Computed values

formula & space group & system & method & remark & result \\
\hline
Al$_2$O$_3$ on In$_{0.5}$Ga$_{0.5}$As(001) (As-term.) & - & As atom (bonded to 2 Al at 2.50 to 2.63 Å, 1 Ga at 2.63 Å and 1 In at 2.79 Å; 1.0 Å into the In0.5Ga0.5As from the interface) in a stack & PBEsol ΔSCF on HSE06 geometries & atoms' shifts narrowly missed their lab check; one small model of the interface; the alloy is an ordered stand-in & ΔBE(As 3d) vs. the In$_{0.5}$Ga$_{0.5}$As interior mean -0.09 eV; arsenic 3d binding energy shift excluding final-state effects, measured from the average line inside the In$_{0.5}$Ga$_{0.5}$As -0.16 eV; electronic relaxation contribution to the As 3d BE shift from the average over interior arsenic atoms of the In$_{0.5}$Ga$_{0.5}$As 0.07 eV \\
cubic GaAs & - & tin replacing gallium, charge +1, atom: As with 3 Ga at 2.47 Å and 1 Sn at 2.60 Å, 2.6 Å from the defect & r2SCAN ΔSCF & such values missed their lab check; one k-point can split like atoms by about 0.3 eV & E$_B$(As 3d) − E$_B$(As 3d, perfect crystal) 0.46 eV; initial-state contribution to the As 3d core-level shift relative to the perfect crystal 0.51 eV; ΔE$_B$(As 3d) due to final-state effects (vs. the pristine host) -0.05 eV \\
CuAu-I ordered In$_{0.5}$Ga$_{0.5}$As & - & sulfur replacing arsenic, In and Ga in alternate (001) planes (the real alloy is mostly random), charge +1, atom: As with 2 Ga at 2.48 Å and 2 In at 2.61 to 2.64 Å, 4.1 Å from the defect & r2SCAN ΔSCF & such values missed their lab check; one k-point can split like atoms by about 0.3 eV & E$_B$(As 3d) − E$_B$(As 3d, perfect crystal) 0.28 eV; initial-state contribution to the As 3d core-level shift relative to the perfect crystal 0.27 eV; ΔE$_B$(As 3d) due to final-state effects (vs. the pristine host) 0.01 eV \\
α-Ge & - & pair made of a substitutional nitrogen dopant and a substitutional arsenic dopant, at the measured lattice, charge 0, atom: As with 3 Ge at 2.45 to 2.46 Å and 1 N at 3.14 Å, part of the defect & HSE06 ΔSCF on r2SCAN geometries & such values missed their lab check; one k-point can split like atoms by about 0.3 eV & As 3d XPS chemical shift vs. As on the Ge site (q = +1) -1.08 eV \\
c-Si & - & pair made of a substitutional germanium dopant and a substitutional arsenic dopant, charge +1, atom: As with 3 Si at 2.41 to 2.42 Å and 1 Ge at 2.48 Å, part of the defect & HSE06 ΔSCF on r2SCAN geometries & such values missed their lab check; one k-point can split like atoms by about 0.3 eV & As 3d XPS chemical shift vs. As on the Si site (q = +1) -0.06 eV \\
zinc-blende AlAs & - & arsenic vacancy, charge -1, atom: As with 4 Al at 2.44 to 2.48 Å, 4.0 Å from the defect & r2SCAN ΔSCF & such values missed their lab check & E$_B$(As 3d) − E$_B$(As 3d, perfect crystal) -0.44 eV; initial-state contribution to the As 3d core-level shift relative to the perfect crystal -0.38 eV; ΔE$_B$(As 3d) due to final-state effects (vs. the pristine host) -0.06 eV \\
4H-SiC & - & pair made of nitrogen replacing carbon and arsenic replacing silicon, 4H polytype, charge 0, on the Si site with 4 C at 1.88 to 1.89 Å and the C site with 4 Si at 1.88 to 1.90 Å, atom: As with 3 C at 1.96 to 1.98 Å, part of the defect & r2SCAN ΔSCF & such values missed their lab check & As 3d XPS chemical shift vs. As on the Si site (q = +1) -2.18 eV; As 3d initial-state CLS vs. As_Si (q = +1) -2.23 eV; final-state relaxation contribution to the As 3d BE shift (reference: As on the Si sublattice at charge +1) 0.05 eV \\
B4 ZnO & - & arsenic replacing zinc, charge +1, atom: As with 3 O at 1.84 Å, part of the defect & PBEsol ΔSCF on r2SCAN geometries & such values missed their lab check & As 3d XPS chemical shift vs. As on the Zn site (q = +3) -1.88 eV \\
GaAs(110) with an overlayer of HfO$_2$ & - & As atom (bonded to 3 Ga at 2.42 to 2.49 Å and 2 Hf at 2.85 Å; 1.3 Å into the GaAs from the interface) in a stack & PBEsol ΔSCF on HSE06 geometries & atoms' shifts narrowly missed their lab check; one small model of the interface & ΔBE(As 3d) vs. the GaAs interior mean -0.11 eV; arsenic 3d binding energy shift excluding final-state effects, measured from the average line inside the GaAs -0.27 eV; electronic relaxation contribution to the As 3d BE shift from the average over interior arsenic atoms of the GaAs 0.16 eV \\
Al$_2$O$_3$ on GaAs(001) (As-term.) & - & As atom (bonded to 1 Al at 2.41 Å and 2 Ga at 2.42 to 2.43 Å; 0.7 Å into the GaAs from the interface) in a stack & HSE06 ΔSCF & atoms' shifts narrowly missed their lab check; one small model of the interface & ΔBE(As 3d) vs. the GaAs interior mean -0.59 eV \\
argutite (GeO$_2$) & - & pair made of a germanium vacancy and arsenic replacing germanium, charge -3, atom: As with 6 O at 1.71 to 1.95 Å, part of the defect & r2SCAN ΔSCF & such values missed their lab check & As 3d XPS chemical shift vs. As on the Ge site (q = +1) -1.79 eV; As 3d initial-state CLS vs. As_Ge (q = +1) -1.79 eV; final-state relaxation contribution to the As 3d BE shift (reference: As on the Ge sublattice at charge +1) 0.00 eV \\
low quartz (SiO$_2$) & - & pair made of a silicon vacancy and arsenic replacing silicon, charge -3, atom: As with 4 O at 1.61 to 1.75 Å, part of the defect & HSE06 ΔSCF on r2SCAN geometries & such values missed their lab check; an unsure alignment & As 3d XPS chemical shift vs. As on the Si site (q = +1) -4.26 eV \\
pseudomorphic Al0.25Ga0.75As on GaAs(001) & - & As atom (bonded to 1 Al at 2.45 Å and 3 Ga at 2.46 Å; 0.7 Å into the GaAs from the interface) in a stack & r2SCAN ΔSCF on HSE06 geometries & atoms' shifts narrowly missed their lab check; one small model of the interface; the alloy is an ordered stand-in & ΔBE(As 3d) vs. the GaAs interior mean -0.05 eV \\
alpha-Al2O3 & R-3c & As on O's site, charge +1, atom: As with 1 O at 1.98 Å and 3 Al at 2.21 to 2.27 Å, part of the defect & r2SCAN ΔSCF & such values missed their lab check & As 3d XPS chemical shift vs. As on the Al site (q = +2) -5.30 eV; As 3d initial-state CLS vs. As_Al (q = +2) -5.65 eV; final-state relaxation contribution to the As 3d BE shift (reference: As on the Al sublattice at charge +2) 0.35 eV \\
fully strained In$_{0.5}$Al$_{0.5}$As epilayer on In$_{0.5}$Ga$_{0.5}$As(001) & - & mean line of the regular As atoms inside the In0.5Al0.5As in a stack & r2SCAN ΔSCF on HSE06 geometries & one small model of the interface; the alloy is an ordered stand-in; includes this model's interface dipole & ΔBE(As 3d) vs. the In$_{0.5}$Ga$_{0.5}$As interior mean -0.04 eV \\
monoclinic HfO$_2$ & - & arsenic replacing oxygen, charge +1, on the O site with 3 Hf at 2.04 to 2.14 Å, atom: As with 2 O at 1.98 to 2.49 Å and 3 Hf at 2.50 to 2.61 Å, part of the defect & r2SCAN ΔSCF & such values missed their lab check & As 3d XPS chemical shift vs. As on the Hf site (q = +1) -4.16 eV; As 3d initial-state CLS vs. As_Hf (q = +1) -4.17 eV; final-state relaxation contribution to the As 3d BE shift (reference: As on the Hf sublattice at charge +1) 0.01 eV \\